Simulation summary

compound & case & method & Hirshfeld charge on the F atom [e] & Hirshfeld charge on the C atom [e] & Hirshfeld charge on the N atom [e] \\
\hline
gaseous FCN & name: cyanogen fluoride & ωB97X-D3(BJ) & 0.04 & 0.20 & -0.24 \\